First-principles data

compound & space group & theory & formation energy per atom [eV per atom] \\
\hline
NaCuP & P63/mmc & r2SCAN meta-GGA & -0.32 \\
Cd2GeSiO6 & R3 & r2SCAN meta-GGA & -1.92 \\
SnNb2O6 & P-3 & r2SCAN meta-GGA & -2.50 \\
Pt3HgZn2 & P4/mmm & r2SCAN meta-GGA & -0.43 \\
Mo3Si2 & P4/mbm & r2SCAN meta-GGA & -0.26 \\
YZr2TaO8 & Fmm2 & r2SCAN meta-GGA & -3.62 \\
K2NaBAs2 & Immm & r2SCAN+rVV10 & -0.43 \\
ordered CaMg0.5Cd1.5 & P63/mmc & DFT (PBEsol) & -0.32 \\
SrIr2Si2 & I4/mmm & r2SCAN meta-GGA & -0.96 \\
Mg2Pd3CuBi3 & P3m1 & r2SCAN+rVV10 & -0.30 \\
Re2OsSi2 & I4/mmm & DFT (PBEsol) & -0.34 \\
ZrICl4 & C2 & optB86b-vdW & -1.64 \\